{"formula": "Nb2Cr3Co", "sg": "R-3m", "xc": "GAM", "density of states within about 0.4 eV of the Fermi energy [states/eV per atom]": 1.399}
{"formula": "La2Co4SiGeN2", "sg": "Amm2, #38", "xc": "DFT-r2SCAN", "net magnetization [Bohr magnetons per atom]": 0.48}
{"formula": "Ti2MoGe6", "sg": "C222, #21", "case": "substitutional Hf on the Ti site, 1 out of 8", "xc": "DFT-HSE06", "remark": "doubtful: it includes the strain energy of another functional's geometry", "substitution energy E_sub [eV]": 0.10}
{"formula": "RuAsSe (010)", "sg": "P21/c, #14", "case": "9.1 Å slab", "xc": "MVS", "E_vac − E_VBM [eV]": 4.83}
{"formula": "SrMgZnGe2 (100)", "sg": "I-4m2, #119", "case": "4.4 Å slab", "xc": "DFT-HSE06", "remark": "doubtful: it includes the strain energy of another functional's geometry", "surface energy γ [J m-2]": 0.81}
{"formula": "Ca3MgPd8", "sg": "R3m, #160", "case": "substitutional Cd on the Ca site (next to 3 Ca, 1 Mg and 12 Pd), 1 out of 12", "xc": "mBEEF", "remark": "doubtful: it includes the strain energy of another functional's geometry", "substitution energy E_sub [eV]": 1.44}
{"formula": "ZrSnSe4", "case": "substitutional Ga on the Sn site in a sheet, doped with 16.7% gallium", "xc": "DFT-PBEsol", "workfunction [eV]": 5.94}
{"formula": "MgSb2P2O10", "sg": "P1, #1", "case": "substitutional Ge on the P site (site 1 of 2), 1 out of 6", "xc": "DFT-r2SCAN", "M_tot per cell [Bohr magnetons]": 1, "maximum local spin moment [Bohr magnetons]": 0.176}
{"formula": "Hf5Ni", "sg": "P2/m, #10", "xc": "DFT (LDA)", "density of states within about 0.4 eV of the Fermi energy [states/eV per atom]": 1.136}
{"formula": "Ba2ZnAsSb", "sg": "P21/m, #11", "case": "neutral vacant Ba site (3-fold site), 30-atom simulation cell", "xc": "DFT-HSE06", "calculated widest DOS gap near the Fermi level E_F [eV]": 0.910, "calculated energy gap between occupied and unoccupied states [eV]": 0.000}
{"formula": "Mo2Ru3Si3Ge2", "sg": "P2/m, #10", "case": "neutral vacant Si site (next to 2 Ge, 4 Mo, 4 Ru and 4 Si), 30-atom simulation cell, with respect to the elemental phases", "xc": "DFT-HSE06", "remark": "doubtful: it includes the strain energy of another functional's geometry", "energy of formation [eV]": 1.94}
{"formula": "Mg2YCu2Ge2 (11-20)", "sg": "R-3m, #166", "case": "6.3 Å slab", "xc": "DFT-HSE06", "remark": "doubtful: the cells may differ in a second way, such as a distortion that only some of them made, so their differences needn't come from the stated change", "density of states within about 0.2 eV of the Fermi energy [states/eV per atom]": 0.365}
{"formula": "NbPtS2Te2", "sg": "P1, #1", "xc": "r²SCAN+D3(BJ)", "density of states within about 0.4 eV of the Fermi energy [states/eV per atom]": 0.521}
{"formula": "Mn3Rh2Se8", "sg": "C2/m, #12", "case": "substitutional Co on the Rh site, 1 out of 4", "xc": "DFT-r2SCAN", "remark": "not the ground state", "density of states within about 0.4 eV of the Fermi energy [states/eV per atom]": 0.245, "spin polarization near the Fermi level [%]": 58.69, "M_tot per cell [Bohr magnetons]": 22, "maximum local spin moment [Bohr magnetons]": 4.450}
{"formula": "SrAg5Se4", "sg": "Immm", "xc": "r²SCAN-L", "remark": "doubtful: it includes the strain energy of another functional's geometry", "ΔE_f [eV per atom]": -0.48}
{"formula": "Ge3SSeTe (010)", "sg": "Cm, #8", "case": "5.9 Å slab", "xc": "DFT (LDA)", "calculated E_g [eV]": 0.58}
{"formula": "CoNiInSb", "sg": "Pmma", "xc": "DFT-HSE06", "net magnetization [Bohr magnetons per atom]": 0.36}
{"formula": "CaRh6As4", "sg": "P-6m2, #187", "case": "neutral vacant Rh site (4-fold site), 33-atom simulation cell, with respect to the elemental phases", "xc": "DFT-PBEsol", "energy of formation [eV]": 0.97}
{"formula": "TiNb4TaC6", "sg": "P1, #1", "xc": "OFR2", "density of states within about 0.4 eV of the Fermi energy [states/eV per atom]": 0.342}
{"formula": "Ru2Rh3Pt4 (001)", "sg": "C2/m, #12", "case": "11.6 Å slab", "xc": "DFT-r2SCAN", "calculated E_g [eV]": 0.00}
{"formula": "Sn2Te5 (010)", "sg": "C2/m, #12", "case": "8.6 Å slab", "xc": "WC", "remark": "doubtful: it includes the strain energy of another functional's geometry", "surface energy γ [J m-2]": 0.41}
{"formula": "Ca2Sc2Sb2P", "sg": "I4/mmm", "case": "(100) surface, 7.2 Å film", "xc": "DFT-PBEsol", "density of states within about 0.2 eV of the Fermi energy [states/eV per atom]": 0.736}
{"formula": "Ru4Ir", "sg": "R-3m, #166", "case": "substitutional Cu on the Ir site, 1 out of 7", "xc": "PET-OMat-S (machine-learned potential)", "substitution energy E_sub [eV]": 0.72}
{"formula": "Ba2Pd6AlAs", "sg": "R-3m, #166", "xc": "vdW-DF2", "density of states within about 0.4 eV of the Fermi energy [states/eV per atom]": 0.380}
{"formula": "SrMg2Pt (11-20)", "sg": "R3m, #160", "case": "11.5 Å slab", "xc": "DFT-HSE06", "calculated E_g [eV]": 0.00}
{"formula": "Na2PbMnBr6", "sg": "R3, #146", "xc": "DFT-r2SCAN", "unit-cell edge length a [angstrom]": 7.293, "cell parameter along the c axis [angstrom]": 19.72}
{"formula": "Pb2AlTaO6", "sg": "R-3", "xc": "DFT-HSE06", "calculated widest DOS gap near the Fermi level E_F [eV]": 3.754, "calculated energy gap between occupied and unoccupied states [eV]": 3.754}
{"formula": "hexagonal Ti3Sn (10-10)", "case": "15.2 Å slab", "xc": "DFT-HSE06", "remark": "doubtful: it includes the strain energy of another functional's geometry", "surface energy γ [J m-2]": 1.74}
{"formula": "Ca3Ga3Si", "sg": "P-1, #2", "case": "neutral vacant Ca site (8-fold site), 28-atom simulation cell", "xc": "DFT-PBEsol", "density of states within about 0.4 eV of the Fermi energy [states/eV per atom]": 0.507}
{"formula": "BaCaAs2 (11-20)", "sg": "P-6m2, #187", "case": "11.8 Å slab", "xc": "TASK", "E_vac − E_CBM [eV]": 2.09}
{"formula": "TaNb4N5", "sg": "Cm, #8", "xc": "AM05", "remark": "doubtful: it includes the strain energy of another functional's geometry", "ΔE_f [eV per atom]": -1.26}
{"formula": "MgZnC2N4", "sg": "I212121", "xc": "PET-OMat-S (machine-learned potential)", "bulk modulus [GPa]": 64}